First-principles data

| formula | space group | system | method | remark | result |
|---|---|---|---|---|---|
| orthorhombic CuGeO3 | Pmma | -0.5% biaxial strain in the (001) plane | PBEsol+DMFT | not the ground state | largest screened d-shell local moment in the paramagnetic phase 0.861 μ_B; maximum equal-time d-shell moment 0.940 μ_B |
| C₂Nb₂Ti | Immm | - | PBEsol+DMFT | - | largest screened d-shell local moment in the paramagnetic phase 0.094 μ_B; maximum equal-time d-shell moment 1.679 μ_B; mass enhancement factor 1.099 |
| AsNi₅ | Cmmm | - | PBEsol+DMFT | - | largest screened d-shell local moment in the paramagnetic phase 0.176 μ_B; maximum equal-time d-shell moment 1.019 μ_B; mass enhancement factor 1.747 |
| ordered Al₀.₅Ga₀.₅NbSb | P4̄m2 | - | PBEsol+DMFT | - | largest screened d-shell local moment in the paramagnetic phase 0.122 μ_B; maximum equal-time d-shell moment 1.754 μ_B; mass enhancement factor 1.100 |
| inverse perovskite InNTi₃ | - | - | PBEsol+DMFT | - | largest screened d-shell local moment in the paramagnetic phase 0.271 μ_B; maximum equal-time d-shell moment 1.624 μ_B; mass enhancement factor 1.338 |
| Cr₂Mn | Cmcm | -1.6% biaxial strain in the (010) plane | PBEsol+DMFT | - | largest screened d-shell local moment in the paramagnetic phase 0.370 μ_B; maximum equal-time d-shell moment 1.979 μ_B; mass enhancement factor 1.358 |
| half-Heusler BiRhZr | - | on the lattice of ZrRhSb | PBEsol+DMFT | - | largest screened d-shell local moment in the paramagnetic phase 0.018 μ_B; maximum equal-time d-shell moment 1.155 μ_B |
| V3Co6Zn2Ga | Immm | - | PBEsol+DMFT | - | largest screened d-shell local moment in the paramagnetic phase 0.485 μ_B; maximum equal-time d-shell moment 1.851 μ_B; mass enhancement factor 1.788 |
| Au₉NbV₂ | P3̄m1 | - | PBEsol+DMFT | - | largest screened d-shell local moment in the paramagnetic phase 3.340 μ_B; maximum equal-time d-shell moment 3.497 μ_B |
| Cu3Au-type Ni₃Pt | - | - | PBEsol+DMFT | - | largest screened d-shell local moment in the paramagnetic phase 0.324 μ_B; maximum equal-time d-shell moment 1.056 μ_B; mass enhancement factor 2.003 |
| MgVO3 | Cmcm | -3% uniaxial strain along [001] | PBEsol+DMFT | - | largest screened d-shell local moment in the paramagnetic phase 1.007 μ_B; maximum equal-time d-shell moment 1.584 μ_B |
| NbZr2CN2 | Imm2 | - | PBEsol+DMFT | - | largest screened d-shell local moment in the paramagnetic phase 0.076 μ_B; maximum equal-time d-shell moment 1.634 μ_B; mass enhancement factor 1.053 |
| MoSe₂Te₂Zr | P6̄m2 | - | PBEsol+DMFT | - | largest screened d-shell local moment in the paramagnetic phase 0.130 μ_B; maximum equal-time d-shell moment 1.816 μ_B; mass enhancement factor 1.030 |
| ordered Zr₀.₅Ti₀.₅S₃ | Pm | - | PBEsol+DMFT | - | largest screened d-shell local moment in the paramagnetic phase 0.000 μ_B; maximum equal-time d-shell moment 1.477 μ_B |
| N₃RuW₂ | R32 | - | PBEsol+DMFT | - | largest screened d-shell local moment in the paramagnetic phase 0.148 μ_B; maximum equal-time d-shell moment 1.590 μ_B; mass enhancement factor 1.085 |
| NbSnY | P4/nmm | - | PBEsol+DMFT | - | largest screened d-shell local moment in the paramagnetic phase 0.125 μ_B; maximum equal-time d-shell moment 1.751 μ_B; mass enhancement factor 1.052 |